trigonal ordered SnW0.5Mo0.5S4 (#156) / LDA (remark: doubtful: it includes the strain energy of another functional's geometry) / formation energy per atom -0.68 eV per atom